Computed values

Q: What does DD-PBE0 give for substitutional F at the O site in a-InGaZnO with In:Ga:Zn = 4:2:3 (at an O site originally bonded to Zn at 1.94 Å, In at 2.12 Å, In at 2.24 Å, In at 2.28 Å) (remark: a learned potential made the glass; not checked against measurements; one site in one model)?
A: The Fermi level, counted upwards from the conduction band minimum, at which the ion takes two electrons and parts into a neutral O vacancy and a distant ion (charge +1) is 0.15 eV.

Q: What does DFT-r2SCAN give for Cl-doped amorphous In-Zn-O (one Cl_O, In:Zn = 1:5) (mean over sites) (remark: a learned potential made the glass; not checked against measurements; the sites that gave a value needn't be typical; some of the neutral vacancies are shallow in r2SCAN, and may ionise in a larger cell)?
A: The Fermi level, counted upwards from the conduction band minimum, at which the ion takes two electrons and parts into a neutral O vacancy and a distant ion (charge +1) is 1.07 eV.

Q: What does DFT-r2SCAN give for substitutional F at the O site in a-InGaZnO with In:Ga:Zn = 2:1:2 (mean over sites) (remark: a learned potential made the glass; not checked against measurements; some of the neutral vacancies are shallow in r2SCAN, and may ionise in a larger cell)?
A: The Fermi level, counted upwards from the conduction band minimum, at which the ion takes two electrons and parts into a neutral O vacancy and a distant ion (charge +1) is 0.91 eV.

Task: estimate the DFT-r2SCAN result for F-doped amorphous Ga-Zn-O (one F_O, Ga:Zn = 5:1) (at an O site originally bonded to Ga at 1.81 Å, Ga at 1.84 Å, Zn at 2.08 Å) (remark: a learned potential made the glass; not checked against measurements; one site in one model).
Answer: Fermi level, counted upwards from the conduction band minimum, at which the ion takes two electrons and parts into a neutral O vacancy and a distant ion (charge +1) -0.07 eV

Q: What does HSE06 (relaxed in HSE06) give for substitutional F at the O site in a-InGaZnO with In:Ga:Zn = 3:1:2 (at an O site originally bonded to In at 2.07 Å, In at 2.13 Å, In at 2.15 Å) (remark: a learned potential made the glass; not checked against measurements; one site in one model; includes a lasting rearrangement of the glass)?
A: The Fermi level, counted upwards from the conduction band minimum, at which the ion takes two electrons and parts into a neutral O vacancy and a distant ion (charge +1) is 0.92 eV.

Task: estimate the DD-PBE0 result for F on O's site in amorphous In-Zn oxide (In:Zn = 1:2) (at an O site originally bonded to Zn at 1.95 Å, Zn at 1.98 Å, In at 2.17 Å, In at 2.28 Å) (remark: a learned potential made the glass; not checked against measurements; one site in one model; may include the glass's own relaxation).
Answer: Fermi level, counted upwards from the conduction band minimum, at which the ion takes two electrons and parts into a neutral O vacancy and a distant ion (charge +1) 0.63 eV

Task: estimate the HSE06 (relaxed in HSE06) result for Cl-doped amorphous Ga-Zn-O (one Cl_O, Ga:Zn = 1:5) (at an O site originally bonded to Ga at 1.84 Å, Zn at 1.96 Å, Zn at 2.06 Å, Zn at 2.15 Å) (remark: a learned potential made the glass; not checked against measurements; one site in one model).
Answer: Fermi level, counted upwards from the conduction band minimum, at which the ion takes two electrons and parts into a neutral O vacancy and a distant ion (charge +1) -0.20 eV

Q: What does HSE06 (relaxed in HSE06) give for F_O in a-In2O3 (at an O site originally bonded to In at 2.05 Å, In at 2.11 Å, In at 2.20 Å, In at 2.23 Å) (remark: a learned potential made the glass; not checked against measurements; one site in one model)?
A: The Fermi level, counted upwards from the conduction band minimum, at which the ion takes two electrons and parts into a neutral O vacancy and a distant ion (charge +1) is 1.11 eV.

Task: estimate the HISS result for F_O in a-InGaZnO4 (at an O site originally bonded to Zn at 1.91 Å, In at 2.16 Å, In at 2.16 Å, In at 2.29 Å) (remark: a learned potential made the glass; not checked against measurements; one site in one model).
Answer: Fermi level, counted upwards from the conduction band minimum, at which the ion takes two electrons and parts into a neutral O vacancy and a distant ion (charge +1) 0.44 eV

Q: What does DFT-HSE06 give for substitutional F at the O site in a-InGaZnO with In:Ga:Zn = 2:3:1 (mean over 4 sites with 1 In + 2 Ga around the replaced O) (remark: a learned potential made the glass; not checked against measurements; some of the neutral vacancies are shallow in r2SCAN, and may ionise in a larger cell)?
A: The Fermi level, counted upwards from the conduction band minimum, at which the ion takes two electrons and parts into a neutral O vacancy and a distant ion (charge +1) is 0.42 eV.

Q: What does HISS give for F on O's site in amorphous In-Ga-Zn oxide (In:Ga:Zn = 10:1:1) (at an O site originally bonded to In at 2.09 Å, In at 2.15 Å, In at 2.26 Å, In at 2.42 Å) (remark: a learned potential made the glass; not checked against measurements; one site in one model)?
A: The Fermi level, counted upwards from the conduction band minimum, at which the ion takes two electrons and parts into a neutral O vacancy and a distant ion (charge +1) is 0.43 eV.

Q: What does HISS give for Cl on O's site in amorphous In-Zn oxide (In:Zn = 5:1) (mean over sites) (remark: a learned potential made the glass; not checked against measurements; the sites that gave a value needn't be typical; some of the neutral vacancies are shallow in r2SCAN, and may ionise in a larger cell)?
A: The Fermi level, counted upwards from the conduction band minimum, at which the ion takes two electrons and parts into a neutral O vacancy and a distant ion (charge +1) is 0.89 eV.

Q: What does DFT-r2SCAN give for substitutional Cl at the O site in a-InGaZnO with In:Ga:Zn = 1:1:2 (at an O site originally bonded to Zn at 1.98 Å, In at 2.11 Å, Zn at 2.13 Å, In at 2.21 Å) (remark: a learned potential made the glass; not checked against measurements; one site in one model; includes a lasting rearrangement of the glass)?
A: The Fermi level, counted upwards from the conduction band minimum, at which the ion takes two electrons and parts into a neutral O vacancy and a distant ion (charge +1) is 0.79 eV.

Task: estimate the DFT-r2SCAN result for F-doped amorphous In-Ga-O (one F_O, In:Ga = 1:2) (at an O site originally bonded to Ga at 1.79 Å, Ga at 1.83 Å) (remark: a learned potential made the glass; not checked against measurements; one site in one model; a lower form exists).
Answer: Fermi level, counted upwards from the conduction band minimum, at which the ion takes two electrons and parts into a neutral O vacancy and a distant ion (charge +1) 0.05 eV

Task: estimate the HSE06 (relaxed in HSE06) result for substitutional Cl at the O site in a-InGaZnO with In:Ga:Zn = 1:3:6 (at an O site originally bonded to In at 2.12 Å, Zn at 2.15 Å, In at 2.29 Å, In at 2.41 Å) (remark: a learned potential made the glass; not checked against measurements; one site in one model; includes a lasting rearrangement of the glass).
Answer: Fermi level, counted upwards from the conduction band minimum, at which the ion takes two electrons and parts into a neutral O vacancy and a distant ion (charge +1) 0.69 eV

Task: estimate the HSE06 (relaxed in HSE06) result for Cl-doped amorphous In-Zn-O (one Cl_O, In:Zn = 2:1) (at an O site originally bonded to Zn at 1.87 Å, In at 2.04 Å, Zn at 2.05 Å) (remark: a learned potential made the glass; not checked against measurements; one site in one model; includes a lasting rearrangement of the glass).
Answer: Fermi level, counted upwards from the conduction band minimum, at which the ion takes two electrons and parts into a neutral O vacancy and a distant ion (charge +1) 1.07 eV

Q: What does HSE06 (relaxed in HSE06) give for F-doped amorphous In-Ga-O (one F_O, In:Ga = 1:1) (at an O site originally bonded to Ga at 1.88 Å, Ga at 1.93 Å, In at 2.17 Å) (remark: a learned potential made the glass; not checked against measurements; one site in one model; includes a lasting rearrangement of the glass)?
A: The Fermi level, counted upwards from the conduction band minimum, at which the ion takes two electrons and parts into a neutral O vacancy and a distant ion (charge +1) is 0.82 eV.

Q: What does HISS give for Cl-doped amorphous In-Ga-O (one Cl_O, In:Ga = 2:1) (at an O site originally bonded to Ga at 1.87 Å, Ga at 1.89 Å, In at 2.41 Å, In at 2.47 Å) (remark: a learned potential made the glass; not checked against measurements; one site in one model; includes a lasting rearrangement of the glass)?
A: The Fermi level, counted upwards from the conduction band minimum, at which the ion takes two electrons and parts into a neutral O vacancy and a distant ion (charge +1) is 0.60 eV.

Q: What does HISS give for F-doped amorphous In-Zn-O (one F_O, In:Zn = 1:1) (at an O site originally bonded to Zn at 1.95 Å, In at 2.05 Å, In at 2.11 Å) (remark: a learned potential made the glass; not checked against measurements; one site in one model; includes a lasting rearrangement of the glass)?
A: The Fermi level, counted upwards from the conduction band minimum, at which the ion takes two electrons and parts into a neutral O vacancy and a distant ion (charge +1) is 0.56 eV.

Q: What does DFT-HSE06 give for substitutional Cl at the O site in a-InGaZnO with In:Ga:Zn = 1:4:1 (at an O site originally bonded to Zn at 1.96 Å, Zn at 1.98 Å, Ga at 2.02 Å, In at 2.17 Å) (remark: a learned potential made the glass; not checked against measurements; one site in one model)?
A: The Fermi level, counted upwards from the conduction band minimum, at which the ion takes two electrons and parts into a neutral O vacancy and a distant ion (charge +1) is 0.39 eV.

Q: What does DFT-HSE06 give for F-doped amorphous Ga-Zn-O (one F_O, Ga:Zn = 1:2) (at an O site originally bonded to Ga at 1.77 Å, Zn at 1.90 Å, Zn at 1.96 Å) (remark: a learned potential made the glass; not checked against measurements; one site in one model)?
A: The Fermi level, counted upwards from the conduction band minimum, at which the ion takes two electrons and parts into a neutral O vacancy and a distant ion (charge +1) is -0.07 eV.

Q: What does HISS give for Cl on O's site in amorphous In-Ga-Zn oxide (In:Ga:Zn = 5:1:3) (mean over sites) (remark: a learned potential made the glass; not checked against measurements; the sites that gave a value needn't be typical; some of the neutral vacancies are shallow in r2SCAN, and may ionise in a larger cell)?
A: The Fermi level, counted upwards from the conduction band minimum, at which the ion takes two electrons and parts into a neutral O vacancy and a distant ion (charge +1) is 0.28 eV.

Task: estimate the DD-PBE0 result for substitutional F at the O site in a-InGaZnO with In:Ga:Zn = 1:3:2 (at an O site originally bonded to Ga at 1.85 Å, In at 2.06 Å, In at 2.12 Å, Zn at 2.47 Å) (remark: a learned potential made the glass; not checked against measurements; one site in one model; it settled at another place or with other bonds).
Answer: Fermi level, counted upwards from the conduction band minimum, at which the ion takes two electrons and parts into a neutral O vacancy and a distant ion (charge +1) -0.13 eV

Task: estimate the HSE06 (relaxed in HSE06) result for substitutional F at the O site in a-InGaZnO with In:Ga:Zn = 1:2:1 (at an O site originally bonded to Ga at 1.84 Å, Zn at 1.92 Å, In at 2.10 Å) (remark: a learned potential made the glass; not checked against measurements; one site in one model; includes a lasting rearrangement of the glass).
Answer: Fermi level, counted upwards from the conduction band minimum, at which the ion takes two electrons and parts into a neutral O vacancy and a distant ion (charge +1) 0.75 eV